crystal	symmetry	system	method	remark	result
4H-silicon carbide	No. 186	P replacing Si paired with a Si-site vacancy (P<sub>Si</sub>–V<sub>Si</sub>), 4H, q = -1, Cs symmetry	RPBE at r2SCAN's lattice	-	bond length P-C (the shortest at the defect) 1.706 Å
B1 magnesium oxide	-	Tc replacing Mg (Tc<sub>Mg</sub>), N↑ − N↓ equivalent to 2 μB at q = +1 and 1 μB at q = 0	HSE	such energies were too low in their lab check	vertical emission energy if radiative (electron capture at charge +1) 1.23 eV; vertical photoionization energy (electron release from charge 0) 3.63 eV; vertical emission energy if radiative (hole capture at charge 0) 2.91 eV; vertical photoionization energy (hole release from charge +1) 5.31 eV
unsupported 6-cation-layer (001) slab cleaved from ferroelectric o-HfO<sub>2</sub> (Pca21)	-	P along c, 1×2 supercell, 2 × (OH⁻ on the P+ face, H⁺ on the P− face), 1 Ta_Hf and 1 N_O per 52 Å² cell, dopants in the surface cation layer of the P− face	r2SCAN+rVV10	not checked against measurements	mean effective coordination number of Ta 4.1
a-SiO<sub>2</sub> with 2.1 OSiMe3/nm² and 2.1 OH/nm²	-	etch step (*O)3Si(OSi(CH3)3) + HF(g) + HF(g) → (*O)2SiF(OSi(CH3)3) + *OH + HF(g) (HF breaking the Si-O back bond, with a second HF as the proton's relay), reaction site: Si, initial bonds to O: 1.60, 1.60, 1.66 and 1.66 Å, bond broken: 1.66 Å, cell area: 1.45 nm²	HSE06-D3(BJ)//r2SCAN+rVV10	one patch of a glass that a learned potential made; one site of one small amorphous model; the reference surface relaxed to a lower form	lowest unoccupied level of the slab (after the step, with any gaseous product gone, relative to vacuum) -0.86 eV
amorphous indium gallium zinc oxide with an atomic ratio of In:Ga:Zn = 4:1:1	-	O atom (bonded to 4 In; 2.58 Å from the defect) at an O vacancy holding one H (charge +1; as H on metal; the missing O was bonded to 4 In; nearest metals In at 2.1 Å, In at 2.2 Å, In at 2.3 Å, In at 2.8 Å and In at 3.8 Å)	LAK on r2SCAN geometries	such values missed their lab check; a learned potential made the glass	quadrupole coupling C_Q of ¹⁷O 0.90 MHz
AlH(CH<sub>3</sub>)/IrAl(110) adsorption system (Al/Ir-terminated, precovered with 15.6 Ir atoms nm⁻²)	-	supercell area of 1.02 nm²	optB88-vdW//rev-vdW-DF2	the same calculation in rev-vdW-DF2 missed its lab check on clean surfaces; a bond is so stretched that an adsorbate may be little more than its pieces; an adsorbed state may be short-lived	formation energy (against Al(s) and CH4(g)) -2.40 eV; change in adsorption energy from the clean surface (positive if weaker) -0.55 eV
amorphous indium gallium oxide with an atomic In:Ga ratio of 3:1	-	In atom (bonded to 5 O; to 6 O without the defect; 2.63 Å from the defect) at an O vacancy (charge +2; the missing O was bonded to 3 In; nearest metals In at 2.4 Å, In at 2.6 Å, In at 2.8 Å, In at 2.8 Å and Ga at 2.9 Å)	r²SCAN	not checked against measurements; a learned potential made the glass; without the cell's charged background, about 0.2 eV higher per unit of positive charge; with the core hole its sign may differ	initial-state In 1s binding-energy shift (relative to its element's mean in the defect-free film) 0.49 eV; initial-state In 1s binding-energy shift (relative to the same atom without the defect) 0.32 eV
Bi_4 cluster adsorbed on Ir(111)	-	most stable structure that is 3D or stands on the surface	r2SCAN+rVV10	-	shortest Bi-Bi distance within the cluster 3.03 Å; shortest distance to a surface Ir atom 2.69 Å; net Bader charge on the cluster 1.35 e; net Hirshfeld spin moment on the cluster 0.0 μB; adhesion energy against the free cluster frozen in this shape (positive if bound) 8.27 eV
Ge_S defect in a free-standing 1T-HfS<sub>2</sub> monolayer	-	-	dielectric-dependent range-separated hybrid r2SCAN	such values missed their lab check	transition level above valence band (+2/0) 1.88 eV; transition level below conduction band (+2/0) 1.18 eV; transition level relative to the vacuum level (+2/0) -5.62 eV
adsorbed Nb 3-mer on O-modified Ru(0001) (2×2 adlayer, θ = 1/4, hcp threefold sites)	-	best structure found, including reacted configurations	r2SCAN+rVV10	this method missed its lab check; it reacts with the surface, and a lower structure may well be missing; a larger cell may hold a lower, longer shape; the slab's magnetism may be an artefact	binding energy per atom against isolated adatoms (positive if bound) 1.07 eV; energy per atom relative to the bulk metal -1.57 eV; binding energy per atom against free atoms (positive if bound) 8.33 eV
rutile germanium dioxide	No. 136	Hg replacing Ge (Hg<sub>Ge</sub>), charge 0, spin 1, about D2h symmetry, nucleus: Ge with 6 O at 1.87 to 1.89 Å, 3.47 Å from the atom with the most spin, mean of 4 alike	HSE	the isotropic part lacks core polarization	isotropic ⁷³Ge hyperfine coupling a 1.85 MHz; axial ⁷³Ge hyperfine coupling b (A∥ = a + 2b) -0.09 MHz
Al<sub>4</sub>Sb<sub>3</sub>As	No. 215	Ba replacing Al (Ba<sub>Al</sub>), chemically ordered alloy, growth conditions giving the lowest formation energy, Δμ(Ba) = -2.43 eV, Δμ(Al) = -0.35 eV with respect to elemental Ba and Al	r2SCAN+rVV10 with HSE06 band edges	not converged with the cell's size; not checked against measurements	formation energy with Fermi level at valence band top (charge +3) 3.08 eV; formation energy with Fermi level at valence band top (charge +1) 2.74 eV; formation energy with Fermi level at valence band top (charge 0) 2.91 eV; formation energy with Fermi level at valence band top (charge -1) 3.58 eV; formation energy with Fermi level in mid gap 2.87 eV
MoF<sub>6</sub>(ads) → MoF<sub>5</sub>(ads) + F(ads) on Mo(110) at an O precoverage of 10.7 nm⁻²	-	supercell area of 1.12 nm²	r2SCAN+rVV10//rev-vdW-DF2	the same calculation in rev-vdW-DF2 missed its lab check on clean surfaces' barriers; the layer has a lower arrangement that the search missed; the layer rearranges into a higher form than its reference, and a lower one may exist; any barrier to entering the layer is left out	energy of the transition state relative to the gas-phase reactant -1.87 eV
SiFI2 adsorbed on the Si/Ti-terminated Ti5Si3(0001) surface	-	-	optB88-vdW//rev-vdW-DF2	the same calculation in rev-vdW-DF2 missed its lab check; the program warned about an electronic state	formation energy (against HF(g), SiH4(g), HI(g) and H2(g)) -5.43 eV
orthorhombic Hf0.5Zr0.5O2 between W(001) electrodes	-	Hf atom (bonded to 3 O at 2.03 to 2.10 Å, 2 W at 3.12 to 3.29 Å and 1 Hf at 3.39 Å; 2.3 Å from the defect's centre; 2.1 Å into the orthorhombic Hf0.5Zr0.5O2 from the electrode's outer plane that the polarization points towards) at an O vacancy (4.1 Å into the orthorhombic Hf0.5Zr0.5O2 from the electrode's outer plane that the polarization points towards) in a stack	LAK ΔSCF on r2SCAN geometries	atoms' shifts narrowly missed their lab check; one small model of the interface; the frozen core made Hf's shifts 21% too large in test molecules	core-level Hf 4f binding-energy shift (relative to the same atom without the defect) -0.39 eV
molybdenum phosphide (MoP)	No. 187	solute Si atoms, chemical-potential range limited by precipitation of the pure elements or by vacancies forming spontaneously, without other compounds as competing phases	RPBE on r2SCAN geometries	the same calculation in r2SCAN missed its lab check	equilibrium activation energy of diffusion by P vacancies, from its most stable site (Mo-rich) 3.38 eV; equilibrium activation energy of diffusion by P vacancies, from its most stable site (P-rich) 4.64 eV
zinc-blende InAs	F-43m	interstitial Al, charge +3	PBEsol (partly with r2SCAN force constants) + T-matrix	not checked against measurements; the defect's scattering is probably a little low; a charged defect's resonance can depend on the cell's size; the host's gap nearly or wholly closes in this functional	lowest resonant phonon-scattering frequency (sharp or broad, from the scattering phase shifts) 2.2 THz
amorphous HfO<sub>2</sub> with a surface OH density of 6.7 nm⁻²	-	surface O atom (bonded to H and Hf, and to C of the adsorbate; 0.8 Å above the adsorbate-free surface's top heavy atom) beside intact adsorbed HCHO, adsorbed at a surface density of 0.84 × 10¹⁴ per cm²	HSE06 ΔSCF on r2SCAN+rVV10 geometries	its lab check passed, but had no case like this; one small patch, and a learned potential made the glass; at best metastable, as a reacted form is lower; a bond of the surface opens	core-level O 1s binding energy (from the vacuum level of the adsorbate-free surface, calibrated to one measured line) 538.49 eV; core-level O 1s binding-energy shift (relative to the substrate's own line) 4.14 eV
an extra Rh atom in amorphous SiO2 with one OH group to six Si	-	charge 0, mean over cells	HSE06 on r2SCAN geometries	not checked against measurements; the glass is a bond-switching model; a lower path may be missing	barrier to migrate 10 Å from its lowest site 1.59 eV
WF<sub>6</sub> precursor or reactant on an unpassivated monoclinic ZrO<sub>2</sub>(001) surface	-	associative (non-dissociative) adsorption at 0.93 nm⁻²	r2SCAN+rVV10	the surface is metastable, as it has a lower form; at best metastable, as a reacted form is lower in r2SCAN+rVV10; a bond of the surface opens	net Bader charge on the adsorbate -0.64 e; vacuum level shift on adsorption 0.42 eV
single interstitial Ir atom in a-Zn<sub>2</sub>SiO<sub>4</sub>	-	defect charge 0, energetically preferred site of each cell, arithmetic mean over cells	r2SCAN+rVV10 on r2SCAN geometries	not checked against measurements; a learned potential made the glass; charge or spin leaves the guest in some cells	solution energy (against bulk Ir) 3.18 eV; solution energy (against a free Ir atom) -4.40 eV
reaction SiH2Cl2* → SiH2Cl* + Cl* on Si-terminated IrSi(011) (axes b < a < c) precovered with 2.5 CH2CHCH2 per nm²	-	supercell area of 1.57 nm²	RPBE//rev-vdW-DF2	DFT didn't follow the whole path	reverse activation barrier from the separately adsorbed products 2.08 eV; energy of the transition state relative to the gas-phase reactant 1.39 eV
Ti	P63/mmc	free-standing 1.16 nm thick (0001) film, 5 atomic layers	r²SCAN	magnetic here, unlike the bulk, perhaps spuriously; functionals differ widely on its moments	density of states at the Fermi level 0.692 states/(eV atom)
bare surface of amorphous InGaZnO<sub>4</sub>	-	band of the rock of CH3 bonded to Al (mixed with the rock of CH3 bonded to Ga; the highest in wavenumber of 4 such; one mode per cell) at the reacting site before the step AlMe2* → AlMe* + Me* (earlier: AlMe3 monomer dissociates at its bond to Me), 1.2 nm² surface cell	GGA-PBEsol	such values missed their lab check in r2SCAN+rVV10; one small patch, and a learned potential made the glass	harmonic wavenumber 716 cm-1
elementary step Co(CO)<sub>3</sub>(NO)* → Co(CO)<sub>3</sub>* + NO* over the Si termination of CoSi<sub>2</sub>(111) in the presence of preadsorbed cobalt (5.4 atoms/nm²)	-	supercell area of 1.12 nm²	harmonic transition-state theory on rev-vdW-DF2	this method missed its lab check on clean surfaces' barriers; may be too fast, as any rise to the separated fragments isn't counted	log10 of the reaction probability per collision from the gas (300 °C) 0.0
V_Ga-H complex near the interface of SiO<sub>2</sub> on polar GaN faces	-	in the GaN, 3.3 Å away from interface 1 with SiO<sub>2</sub>, gallium face (0001)	r²SCAN	one site in one model; not checked against measurements	passivation reaction energy (negative if exothermic) exchanging atoms with H2 molecules (Fermi level at mid-gap of GaN) -2.46 eV
regular Si-O bonding site near the all-amorphous interface of HfO<sub>2</sub> on SiO<sub>2</sub>	-	1.3 Å into the amorphous SiO2 from interface 1, total charge 0, reaction: among the atoms of Si-O + HCl, a step that breaks Cl-H and forms O-H and Si-Cl	RPBE	one path at one site in one model; not checked against measurements	energy of the initial state relative to the neutral site alone and HCl in the gas 1.42 eV; energy of the final state relative to the neutral site alone and HCl in the gas 3.78 eV
gas-phase ligand exchange PtH2(CH3)Cp + AlH3 → PtH3Cp + AlH2(CH3)	-	-	transition-state theory with Eckart tunneling on ωB97M-V//ωB97X-D3(BJ)	not checked against measurements; one step's saddle wasn't found in DFT	log10 of the rate constant in cm³ molecule⁻¹ s⁻¹ (100 °C, high-pressure limit) -18.6; log10 of the rate constant in cm³ molecule⁻¹ s⁻¹ (200 °C, high-pressure limit) -17.5; log10 of the rate constant in cm³ molecule⁻¹ s⁻¹ (300 °C, high-pressure limit) -16.8; log10 of the rate constant in cm³ molecule⁻¹ s⁻¹ (400 °C, high-pressure limit) -16.2
single Y adatom on the Ta(110) surface	-	-	transition-state theory on PBEsol with r2SCAN+rVV10's prefactor	the same calculation in r2SCAN+rVV10 missed its lab check on barriers	rate per path of hopping in the easiest direction (25 °C) 2.4e+10 s⁻¹; rate per path of hopping in the easiest direction (100 °C) 5.5e+10 s⁻¹
amorphous indium gallium zinc oxide with an atomic ratio of In:Ga:Zn = 2:3:1	-	Ga atom (bonded to 4 O at 1.81 to 1.92 Å) (the higher in coupling of 2 such), defect-free quenched configuration #8	HSE06 on r2SCAN geometries	such values missed their lab check; a learned potential made the glass	quadrupole coupling C_Q of ⁷¹Ga 34.7 MHz
single interstitial Hf atom in a-Ti<sub>38</sub>B<sub>25</sub>N<sub>37</sub>	-	relaxed from the largest voids, site-averaged	PBEsol on r2SCAN geometries	the same calculation in r2SCAN missed its lab check; a learned potential made the glass; some hops don't start from their lowest state; single hops understate the barrier to diffusion	barrier of the easiest single hop 1.96 eV; solution energy at the easiest hop's saddle (against bulk Hf) 0.18 eV
SiGe (F-43m) with O on 1.56% of the Ge sites (3.7×10²⁰ cm⁻³)	-	ordered alloy, periodic array of neutral dopants, at the undoped r2SCAN lattice, site symmetry mm2	r²SCAN	not checked against measurements	mean nearest-neighbor distance of O 2.391 Å; shortest nearest-neighbor distance of O 1.685 Å; longest nearest-neighbor distance of O 3.098 Å; displacement of O from the lattice site 1.16 Å; mean nearest-neighbor distance of the replaced atom in the undoped host 2.402 Å; mean linear lattice strain if the cell were freed -0.180 %